compound	symmetry	functional	computed direct gap E$_g$,dir [eV]
InKSTe	Cc	r2SCAN+SOC	1.997